{"compound": "Cl-Si(111) surface with each top Si atom singly terminated", "system": "etch step (*Si)3SiCl + H2O(g) → (*Si)3Si(OH) + HCl(g) (H2O replacing Cl), simulation box with 1.15 nm² in-plane area", "method": "HSE06-D3(BJ)//r2SCAN+rVV10", "remark": "its k-points omit Γ, so the gap may be too wide", "calculated E_gap (thin slab, incl. surface states, before reaction) [eV]": 1.76, "E_HOMO (slab, before reaction, vs. vacuum) [eV]": -6.33, "LUMO level of the slab before the etch step (E_vac = 0) [eV]": -4.57, "calculated gap between the highest occupied and lowest unoccupied levels of the thin slab, surface states included, after the step and loss of any gaseous product [eV]": 1.75, "vacuum-referenced energy of the slab's highest occupied state after reaction and desorption of any volatile product [eV]": -6.24, "E_LUMO of the reacted slab (E_vac = 0, any gas product removed) [eV]": -4.49}
{"compound": "α-quartz SiO2(10-10) with 7.6 vicinal silanols per nm²", "system": "etch step (*O)SiF3 + H2O(g) → *OH + SiF3(OH)(g) (H2O breaking the last Si-O back bond; once the site has reacted with 2 HF), 1.31 nm² cell", "method": "HSE06-D3(BJ)//r2SCAN+rVV10", "calculated E_gap (thin slab, incl. surface states, before reaction) [eV]": 7.29, "E_HOMO (slab, before reaction, vs. vacuum) [eV]": -9.28, "LUMO level of the slab before the etch step (E_vac = 0) [eV]": -2.00, "calculated thin-slab band gap including surface states at the transition state [eV]": 7.17, "calculated gap between the highest occupied and lowest unoccupied levels of the thin slab, surface states included, after the step and loss of any gaseous product [eV]": 7.42, "vacuum-referenced energy of the slab's highest occupied state after reaction and desorption of any volatile product [eV]": -9.48}